formula & system & method & remark & result \\
\hline
amorphous 3:1:2 indium-gallium-zinc oxide & O atom (neighbours Ga at 1.95 Å (which has 5 O), In at 2.05 Å (5 O), In at 2.15 Å (6 O), In at 2.35 Å (4 O); 2.9 Å from the defect) at an O vacancy (charge 0; the missing O was bonded to 3 In and 1 Zn; nearest metals Zn at 1.6 Å, In at 1.9 Å, In at 2.5 Å, In at 2.9 Å and In at 3.1 Å), broadening width 1 eV, energies corrected to reproduce the experimental peak in ZnO & LAK with a full core hole on r²SCAN geometries & not checked against measurements; a learned potential made the glass; it may ionize in a larger cell & peak cross-section of the O K-edge absorption (1st of 4 peaks) 0.81 Mb; peak cross-section of the O K-edge absorption (2nd of 4 peaks) 0.81 Mb; peak cross-section of the O K-edge absorption (3rd of 4 peaks) 0.69 Mb; peak cross-section of the O K-edge absorption (4th of 4 peaks) 0.40 Mb \\
amorphous 1:1:2 indium-gallium-zinc oxide & O atom (neighbours Ga at 1.89 Å (which has 4 O), Zn at 1.98 Å (4 O), In at 2.03 Å (4 O)), non-defective cell, melt-quench realization 4, spectrum broadened by 1 eV, photon energies calibrated using the experimental ZnO peak & r²SCAN with a full core hole & not checked against measurements; a learned potential made the glass & peak cross-section of the O K-edge absorption (1st of 2 peaks) 1.19 Mb; peak cross-section of the O K-edge absorption (2nd of 2 peaks) 0.46 Mb \\
amorphous In-Ga-Zn oxide (In:Ga:Zn = 5:1:3) & O atom (neighbours Zn at 1.89 Å (which has 4 O), Zn at 1.98 Å (4 O), In at 2.08 Å (6 O), In at 2.32 Å (6 O)), defect-free, quenched sample 3, 1 eV broadening, energy scale calibrated to ZnO's measured peak & r²SCAN with half a core hole & not checked against measurements; a learned potential made the glass & peak cross-section of the O K-edge absorption (1st of 4 peaks) 0.86 Mb; peak cross-section of the O K-edge absorption (2nd of 4 peaks) 0.83 Mb; peak cross-section of the O K-edge absorption (3rd of 4 peaks) 0.82 Mb; peak cross-section of the O K-edge absorption (4th of 4 peaks) 0.94 Mb \\
a-In-Ga-O (cation ratio In:Ga = 3:1) & O atom (neighbours Ga at 1.88 Å (which has 4 O), Ga at 1.94 Å (5 O), In at 2.12 Å (5 O); 2.93 Å from the defect) at an O vacancy (charge 0; the missing O was bonded to 3 In and 1 Ga; nearest metals Ga at 1.6 Å, In at 1.9 Å, In at 2.4 Å, In at 2.5 Å and In at 3.7 Å), broadening width 1 eV, energies corrected to reproduce the experimental peak in ZnO & r²SCAN with half a core hole & not checked against measurements; a learned potential made the glass & peak cross-section of the O K-edge absorption (1st of 5 peaks) 0.79 Mb; peak cross-section of the O K-edge absorption (2nd of 5 peaks) 0.85 Mb; peak cross-section of the O K-edge absorption (3rd of 5 peaks) 0.76 Mb; peak cross-section of the O K-edge absorption (4th of 5 peaks) 0.72 Mb; peak cross-section of the O K-edge absorption (5th of 5 peaks) 0.82 Mb \\
amorphous InGaZnO4 (cooled at 270 K/ps) & O atom (neighbours Ga at 1.88 Å (which has 4 O), In at 2.18 Å (6 O), In at 2.26 Å (5 O), In at 2.29 Å (5 O); 2.72 Å from the defect) at an O vacancy (charge 0; the missing O was bonded to 2 In and 2 Zn; nearest metals Zn at 1.5 Å, Zn at 1.9 Å, In at 1.9 Å, In at 2.4 Å and Ga at 3.5 Å), 1 eV broadening, energy scale calibrated to ZnO's measured peak & LAK with a full core hole on r²SCAN geometries & not checked against measurements; a learned potential made the glass & peak cross-section of the O K-edge absorption (1st of 2 peaks) 1.02 Mb; peak cross-section of the O K-edge absorption (2nd of 2 peaks) 1.06 Mb \\
a-In-Zn-O (cation ratio In:Zn = 1:3) & O atom (neighbours Zn at 1.90 Å (which has 4 O), Zn at 1.98 Å (4 O), In at 2.13 Å (5 O), In at 2.57 Å (6 O)), non-defective cell, melt-quench realization 3, spectrum broadened by 1 eV, photon energies calibrated using the experimental ZnO peak & r²SCAN with a full core hole & not checked against measurements; a learned potential made the glass & peak cross-section of the O K-edge absorption (1st of 2 peaks) 1.07 Mb; peak cross-section of the O K-edge absorption (2nd of 2 peaks) 0.49 Mb \\
amorphous 1:1:4 indium-gallium-zinc oxide & O atom (neighbours Ga at 1.82 Å (which has 4 O), Zn at 1.97 Å (4 O), In at 2.08 Å (6 O)), non-defective cell, melt-quench realization 4, spectrum broadened by 1 eV, photon energies calibrated using the experimental ZnO peak & LAK with a full core hole on r²SCAN geometries & not checked against measurements; a learned potential made the glass & peak cross-section of the O K-edge absorption (1st of 4 peaks) 0.95 Mb; peak cross-section of the O K-edge absorption (2nd of 4 peaks) 0.86 Mb; peak cross-section of the O K-edge absorption (3rd of 4 peaks) 0.47 Mb; peak cross-section of the O K-edge absorption (4th of 4 peaks) 0.41 Mb \\
amorphous In-Ga-Zn oxide (In:Ga:Zn = 4:1:1) & O atom (neighbours Ga at 1.79 Å (which has 4 O), In at 2.09 Å (5 O), In at 2.10 Å (6 O)), defect-free, quenched sample 2, 1 eV broadening, energy scale calibrated to ZnO's measured peak & LAK with a full core hole on r²SCAN geometries & not checked against measurements; a learned potential made the glass & peak cross-section of the O K-edge absorption (1st of 2 peaks) 1.08 Mb; peak cross-section of the O K-edge absorption (2nd of 2 peaks) 0.48 Mb \\